DFT results

Q: What does r²SCAN give for O interstitial in amorphous In-Ga-O (In:Ga = 1:5) (charge -1, with O bonded to Ga at 1.90 Å, Ga at 2.04 Å, Ga at 2.20 Å) (remark: a learned potential made the glass)?
A: The Bader charge of that O is -1.08 e.

Q: What does r²SCAN give for O interstitial in amorphous Ga-Zn-O (Ga:Zn = 1:5) (charge -1, with O bonded to Zn at 1.91 Å, Ga at 1.95 Å, Zn at 2.03 Å, Zn at 2.46 Å) (remark: a learned potential made the glass; a lower form of another sort isn't counted)?
A: The Bader charge of that O is -1.13 e.

Task: estimate the r²SCAN result for O_i defect in amorphous In-Ga-Zn oxide, cation ratio In:Ga:Zn = 4:2:3 (charge -1, with O bonded to Zn at 2.03 Å, In at 2.18 Å) (remark: a learned potential made the glass).
Answer: Bader charge of that O -0.83 e

Task: estimate the r²SCAN result for interstitial O in amorphous In-Ga-Zn oxide (In:Ga:Zn = 2:1:3) (charge -1, with O bonded to Zn at 1.99 Å, In at 2.23 Å, In at 2.28 Å, In at 2.43 Å) (remark: a learned potential made the glass).
Answer: Bader charge of that O -1.01 e

Q: What does r²SCAN give for O interstitial in amorphous In-Ga-O (In:Ga = 1:2) (charge -1, with O bonded to Ga at 1.98 Å, Ga at 1.98 Å) (remark: a learned potential made the glass)?
A: The Bader charge of that O is -0.85 e.

Q: What does r²SCAN give for oxygen interstitial (O_i) in amorphous In2O3 (charge -1, with O bonded to In at 2.25 Å, In at 2.25 Å, In at 2.33 Å) (remark: a learned potential made the glass)?
A: The Bader charge of that O is -0.93 e.

Task: estimate the r²SCAN result for oxygen interstitial (O_i) in amorphous InGaZnO4 (charge -1, with O bonded to Ga at 1.93 Å, Zn at 1.99 Å, Ga at 2.03 Å) (remark: a learned potential made the glass).
Answer: Bader charge of that O -1.00 e

Q: What does r²SCAN give for interstitial O in amorphous In-Ga-Zn oxide (In:Ga:Zn = 3:1:1) (charge -1, with O bonded to Ga at 1.86 Å, In at 2.10 Å, Zn at 2.12 Å) (remark: a learned potential made the glass)?
A: The Bader charge of that O is -1.21 e.

Q: What does r²SCAN give for O interstitial in amorphous Ga-Zn-O (Ga:Zn = 1:2) (charge -1, with O bonded to Zn at 1.88 Å, Zn at 1.98 Å, Zn at 2.03 Å) (remark: a learned potential made the glass)?
A: The Bader charge of that O is -1.00 e.

Task: estimate the r²SCAN result for O_i defect in amorphous In-Ga-Zn oxide, cation ratio In:Ga:Zn = 1:4:1 (charge -1, with O bonded to Ga at 1.84 Å, Ga at 1.98 Å) (remark: a learned potential made the glass; a lower form of another sort isn't counted; the holes would rather be in the valence band).
Answer: Bader charge of that O -0.98 e

Q: What does r²SCAN give for interstitial O in amorphous In-Ga-Zn oxide (In:Ga:Zn = 4:1:1) (charge -1, with O bonded to Ga at 1.91 Å, Zn at 2.14 Å, In at 2.30 Å) (remark: a learned potential made the glass; a lower form of another sort isn't counted)?
A: The Bader charge of that O is -0.85 e.

Q: What does r²SCAN give for O_i defect in amorphous In-Ga-Zn oxide, cation ratio In:Ga:Zn = 3:2:1 (charge -1, with O bonded to Ga at 1.86 Å, Zn at 1.88 Å, In at 2.07 Å) (remark: a learned potential made the glass)?
A: The Bader charge of that O is -1.14 e.

Task: estimate the r²SCAN result for O_i defect in amorphous In-Ga-Zn oxide, cation ratio In:Ga:Zn = 1:1:2 (charge -1, with O bonded to Ga at 1.95 Å, Zn at 2.05 Å, In at 2.15 Å) (remark: a learned potential made the glass).
Answer: Bader charge of that O -1.00 e

Task: estimate the r²SCAN result for interstitial O in amorphous In-Ga oxide (In:Ga = 1:1) (charge -1, with O bonded to Ga at 2.05 Å, In at 2.29 Å) (remark: a learned potential made the glass).
Answer: Bader charge of that O -0.83 e

Task: estimate the r²SCAN result for O_i defect in amorphous In-Ga-Zn oxide, cation ratio In:Ga:Zn = 5:1:6 (charge -1, with O bonded to Zn at 2.04 Å, In at 2.18 Å) (remark: a learned potential made the glass).
Answer: Bader charge of that O -0.89 e

Q: What does r²SCAN give for interstitial O in amorphous In-Ga-Zn oxide (In:Ga:Zn = 5:1:3) (charge -1, with O bonded to In at 2.18 Å, In at 2.19 Å, Zn at 2.20 Å) (remark: a learned potential made the glass)?
A: The Bader charge of that O is -0.84 e.

Task: estimate the r²SCAN result for oxygen interstitial (O_i) in amorphous Ga2O3 (charge -1, with O bonded to Ga at 1.83 Å, Ga at 1.86 Å, Ga at 2.13 Å) (remark: a learned potential made the glass).
Answer: Bader charge of that O -1.31 e

Task: estimate the r²SCAN result for O interstitial in amorphous In-Zn-O (In:Zn = 1:1) (charge -1, with O bonded to In at 2.23 Å, In at 2.27 Å, In at 2.30 Å) (remark: a learned potential made the glass; a lower form of another sort isn't counted).
Answer: Bader charge of that O -0.95 e

Task: estimate the r²SCAN result for O_i defect in amorphous In-Ga-Zn oxide, cation ratio In:Ga:Zn = 1:1:4 (charge -1, with O bonded to Zn at 1.96 Å, Zn at 2.07 Å, In at 2.14 Å) (remark: a learned potential made the glass).
Answer: Bader charge of that O -0.99 e

Q: What does r²SCAN give for O interstitial in amorphous In-Zn-O (In:Zn = 1:3) (charge -1, with O bonded to Zn at 1.93 Å, Zn at 1.95 Å, Zn at 2.02 Å) (remark: a learned potential made the glass)?
A: The Bader charge of that O is -1.01 e.

Task: estimate the r²SCAN result for interstitial O in amorphous In-Ga-Zn oxide (In:Ga:Zn = 10:1:1) (charge -1, with O bonded to In at 2.15 Å, In at 2.29 Å, In at 2.60 Å) (remark: a learned potential made the glass).
Answer: Bader charge of that O -0.85 e

Q: What does r²SCAN give for O interstitial in amorphous In-Zn-O (In:Zn = 2:1) (charge -1, with O bonded to In at 2.15 Å, In at 2.20 Å, In at 2.33 Å) (remark: a learned potential made the glass)?
A: The Bader charge of that O is -1.02 e.

Q: What does r²SCAN give for O interstitial in amorphous Ga-Zn-O (Ga:Zn = 1:1) (charge -1, with O bonded to Ga at 1.91 Å, Ga at 1.97 Å, Zn at 2.04 Å) (remark: a learned potential made the glass; a lower form of another sort isn't counted)?
A: The Bader charge of that O is -1.07 e.

Task: estimate the r²SCAN result for O interstitial in amorphous In-Zn-O (In:Zn = 1:2) (charge -1, with O bonded to In at 2.14 Å, In at 2.22 Å) (remark: a learned potential made the glass; a lower form of another sort isn't counted; the holes would rather be in the valence band).
Answer: Bader charge of that O -0.93 e

Task: estimate the r²SCAN result for interstitial O in amorphous Ga-Zn oxide (Ga:Zn = 2:1) (charge -1, with O bonded to Ga at 1.83 Å, Zn at 2.00 Å) (remark: a learned potential made the glass).
Answer: Bader charge of that O -0.92 e

Q: What does r²SCAN give for O_i defect in amorphous In-Ga-Zn oxide, cation ratio In:Ga:Zn = 2:3:1 (charge -1, with O bonded to Ga at 1.94 Å, Zn at 2.07 Å, In at 2.12 Å) (remark: a learned potential made the glass)?
A: The Bader charge of that O is -1.02 e.